DFT-r2SCAN predicts that Cl diffusion along the coincidence interface of Cu(111) with O-terminated α-quartz SiO2(0001) (matched at 4:1 surface cells, rotated by 0°, SiO2 strained by 2.8% and 2.8%) (remark: this method missed its lab check; an idealized interface) has a vacancy-mediated migration barrier of substitutional Cl on Cu sites along [-101], as an Cl–vacancy pair of 1.74 eV and a vacancy-mediated migration barrier of substitutional Cl on Cu sites along [1-21], as an Cl–vacancy pair of 1.74 eV.